Calculated properties

Q: What does r2SCAN meta-GGA give for scandium cobalt iridium boride (ScCoIr2B2) in No. 66?
A: The DOS within ~0.4 eV of EF is 0.405 states/eV per atom and the frequency of the highest optical mode at Γ in the computed cell is 832.9 cm^-1.

Q: What does r2SCAN meta-GGA give for Y4Ti4Ga3Ge in I4mm?
A: The DOS within ~0.4 eV of EF is 0.879 states/eV per atom, the spin polarization around the Fermi energy is -4.85 % and the max. atomic spin moment ms is 0.823 μB.

Q: What does WC give for In5AlN3P3 in No. 156 (under +5.4% shear between [0001] and [1-100])?
A: The DOS within ~0.4 eV of EF is 0.068 states/eV per atom, the ΔE vs. the undeformed cell is 5.115 meV per atom and the shearing stress is 1.537 GPa.

Q: What does SG4 give for intermetallic BaPtAlIn in No. 8 (remark: doubtful)?
A: The DOS within ~0.4 eV of EF is 0.601 states/eV per atom.